1. α-cristobalite SiO2(101) slab terminated with NH2 at 4.9 groups/nm², reaction N-H* + Hf(MeCp)2Me(OMe) → N-Hf(MeCp)2Me* + MeOH (Hf(MeCp)2Me(OMe) = methoxo(methyl)bis(methylcyclopentadienyl)hafnium), cell footprint 1.63 nm²: r2SCAN+rVV10 (remark: the slab has a lower form; the surface is metastable, as it has a lower form) Bader charge of the reacting N atom at the transition state -1.75 e, Bader charge of the reacting H atom at the transition state 0.60 e, Bader charge of the reacting Hf atom at the transition state 2.25 e, Bader charge of the reacting O atom at the transition state -1.23 e
2. clean a-HfO2 surface, reaction Ru(tmm)(CO)3 → Ru(tmm)(CO)2* + CO (Ru(tmm)(CO)3 = tricarbonyl(trimethylenemethane)ruthenium), cell footprint 1.19 nm²: HSE06-D3(BJ)//r2SCAN+rVV10 (remark: r2SCAN+rVV10 missed its lab check on barriers; one patch of a glass that a learned potential made) transition-state energy (relative to the separated reactants) 0.23 eV
3. clean W(110), bis(cyclopentadienyl)dihydridomolybdenum adsorbed on a full inhibitor layer of aniline (bound by aniline → C6H6N* + ½ H2; 2.7 per nm²), less one molecule per cell,, cell footprint 1.48 nm²: r2SCAN+rVV10 shortest distance from the molecule's H to the surface's W 1.87 Å, shortest distance from the molecule's Mo to the surface's W 2.59 Å, height of the precursor's Mo above the undisturbed layer's top heavy atom -0.1 Å, net Bader charge of the adsorbed molecule -0.95 e
4. bare (100) face of TiN, trimethylindium adsorbed on a full inhibitor layer of butanethiol (bound by BuSH → C4H9S* + ½ H2; 5.6 per nm²), cell footprint 1.78 nm²: r2SCAN+rVV10 (remark: its electronic state is in doubt; the reference layer relaxed to a lower form) shortest distance from the molecule's In to an inhibitor's H 2.54 Å, height of the precursor's In above the undisturbed layer's top heavy atom 2.9 Å, net Bader charge of the adsorbed molecule -0.01 e
5. clean Cu(111), reaction C8H20NSi* → CH2* + C7H18NSi* at a full inhibitor layer of butyl(dimethylamino)dimethylsilane (bound by SiMe2(nBu)(NMe2) → SiC8H20N* + ½ H2; 1.3 per nm²), cell footprint 1.48 nm²: rev-vdW-DF2//r2SCAN+rVV10 (remark: r2SCAN+rVV10 missed its lab check on layers' densities and losses; an unconfirmed saddle; other bonds change too; the saddle may be that of another motion) activation barrier 1.56 eV
6. (0001)-oriented hexagonal La2O3 with a hydroxyl-terminated surface carrying 10.0 OH sites per nm², reaction HfCl4 → HfCl3* + Cl* at a full inhibitor layer of aniline (bound by aniline + OH* → C6H6N* + H2O; 3.3 per nm²), less one molecule per cell,, cell footprint 1.20 nm²: ωB97M-V//r2SCAN+rVV10 (remark: not checked against measurements; from a constrained structure, not a true saddle; the inhibitors move aside, over an unknown barrier; the slab has a lower form; the surface has many forms, and lower ones may exist) transition-state energy (relative to the separated reactants) -1.57 eV, activation barrier (from the adsorbed state) 0.35 eV, shift of the transition-state energy by the inhibitor (inhibited less uninhibited surface, each at its best site) 1.70 eV
7. bare Ru(0001), reaction Hf(MeCp)2Me2 → Hf(MeCp)2Me* + Me* (Hf(MeCp)2Me2 = dimethylbis(methylcyclopentadienyl)hafnium), 1.57 nm² cell: rev-vdW-DF2//r2SCAN+rVV10 (remark: r2SCAN+rVV10 missed its lab check on barriers; a higher saddle may lie on the way; a lower path may exist; the adsorbed molecule has a nearly broken bond) activation barrier (from the adsorbed state) 0.33 eV
8. clean Mo(110), bis(cyclopentadienyl)dimethylhafnium adsorbed, 1.12 nm² surface unit cell, gas-phase pressure of 10 Pa: transition-state theory on r2SCAN+rVV10 (remark: the adsorbed molecule has a nearly broken bond) log10 of the equilibrium fractional coverage by the intact molecule, ignoring reactions (250 °C) 0.0